First-principles data

Calculations on ZrW<sub>2</sub>B<sub>6</sub> (space group R-3m) with r²SCAN yield a calculated density of 10.20 g cm⁻³, a cohesive energy of the solid of 7.08 eV atom⁻¹ and a N(E<sub>F</sub>) of 0.26 per eV per atom.
With r²SCAN, we obtain for TaNbSi<sub>2</sub>N<sub>6</sub> (space group P2<sub>1</sub>/c) a calculated density of 6.19 g cm⁻³, an energy above the lowest-energy combination of other phases of 101 meV atom⁻¹ and a cohesive energy of the solid of 6.37 eV atom⁻¹.
Calculations on La<sub>2</sub>WN<sub>4</sub> (space group Fddd) (NM calculation) with r²SCAN yield a calculated density of 7.20 g cm⁻³ and a cohesive energy of the solid of 6.41 eV atom⁻¹.
With r2SCAN+rVV10, we obtain for FeIn<sub>2</sub>SiSe<sub>6</sub> (space group P-4) a calculated density of 4.92 g cm⁻³, an energy above the lowest-energy combination of other phases of 36 meV atom⁻¹ and a cohesive energy of the solid of 3.66 eV atom⁻¹.
With r2SCAN+U, we obtain for SrFeP<sub>2</sub>O<sub>7</sub> (space group P2<sub>1</sub>/c) a calculated density of 3.73 g cm⁻³ and an energy above the lowest-energy combination of other phases of -6 meV atom⁻¹.
Calculations on RbNa<sub>2</sub>P (space group Fm-3m) with LAK yield a calculated density of 2.80 g cm⁻³ and an energy above the lowest-energy combination of other phases of 62 meV atom⁻¹.
With r2SCAN+U, we obtain for Ti3O4 (space group Pmmm) a calculated density of 4.57 g cm⁻³.
Calculations on SrMgFe<sub>2</sub> (space group Cmmm) with r²SCAN yield a calculated density of 3.92 g cm⁻³, an energy above the lowest-energy combination of other phases of 138 meV atom⁻¹, a cohesive energy of the solid of 3.11 eV atom⁻¹ and a N(E<sub>F</sub>) of 0.75 per eV per atom.